r2SCAN with semicore states run on amorphous mixed oxide of indium, gallium and zinc in the atomic proportions 1:4:1, O atom (bonded to 1 In and 2 Ga at 1.79 to 2.19 Å), defect-free, quenched sample 4 (remark: such values missed their lab check; a learned potential made the glass; the sign means little, as η is near 1) finished: C_Q(¹⁷O) = 3.76 MHz
r²SCAN run on a-GaZnO (Ga:Zn = 1:5), O atom (bonded to 1 Ga and 2 Zn; 3.27 Å from the defect) at interstitial H (charge +1; as a hydroxyl; nearest metals Zn at 2.4 Å, Zn at 2.5 Å, Zn at 2.5 Å, Zn at 2.6 Å and Zn at 2.8 Å) (remark: such values missed their lab check; a learned potential made the glass; includes a lasting rearrangement of the glass) finished: C_Q(¹⁷O) = 3.67 MHz, asymmetry parameter of the nuclear quadrupole interaction = 0.39
LAK on r2SCAN geometries run on a-GaZnO (Ga:Zn = 5:1), O atom (bonded to 2 Ga and 1 Zn at 1.83 to 2.05 Å) (the higher in coupling of 2 such), defect-free, quenched sample 4 (remark: such values missed their lab check; a learned potential made the glass) finished: C_Q(¹⁷O) = 4.88 MHz
r2SCAN with semicore states run on amorphous In-Ga oxide (In:Ga = 1:5), O atom (bonded to 1 In and 3 Ga at 1.89 to 2.46 Å), defect-free, quenched sample 4 (remark: such values missed their lab check; a learned potential made the glass) finished: C_Q(¹⁷O) = -2.16 MHz
r2SCAN with semicore states run on amorphous In-Zn oxide (In:Zn = 5:1), O atom (bonded to 4 In at 2.17 to 2.43 Å), defect-free, quenched sample 6 (remark: such values missed their lab check; a learned potential made the glass) finished: C_Q(¹⁷O) = 2.79 MHz
LAK on r2SCAN geometries run on amorphous mixed oxide of indium, gallium and zinc in the atomic proportions 2:3:1, O atom (bonded to 2 In and 1 Ga; to 3 In and 1 Ga without the defect; 2.07 Å from the defect) at an O vacancy (charge +2; the missing O was bonded to 3 In and 1 Ga; nearest metals In at 2.4 Å, In at 2.4 Å, In at 2.5 Å, Ga at 2.6 Å and Ga at 2.6 Å) (remark: such values missed their lab check; a learned potential made the glass; includes a lasting rearrangement of the glass) finished: C_Q(¹⁷O) = 4.76 MHz
r²SCAN run on amorphous mixed oxide of indium, gallium and zinc in the atomic proportions 10:1:1, O atom (bonded to 4 In; 3.50 Å from the defect) at interstitial H (charge -1; as H on metal; nearest metals In at 1.9 Å, In at 2.2 Å, Ga at 2.9 Å, Zn at 2.9 Å and In at 3.1 Å) (remark: such values missed their lab check; a learned potential made the glass; usually not the lowest form at this charge; the sign means little, as η is near 1) finished: C_Q(¹⁷O) = 2.31 MHz, asymmetry parameter of the nuclear quadrupole interaction = 0.92
HSE06 on r2SCAN geometries run on a-InGaO (In:Ga = 2:1), O atom (bonded to 2 In and 2 Ga; 3.97 Å from the defect) at an O vacancy (charge 0; the missing O was bonded to 1 In and 2 Ga; nearest metals Ga at 1.5 Å, In at 2.1 Å, Ga at 2.1 Å, In at 3.0 Å and In at 3.5 Å) (remark: such values missed their lab check; a learned potential made the glass; the sign means little, as η is near 1) finished: C_Q(¹⁷O) = 1.69 MHz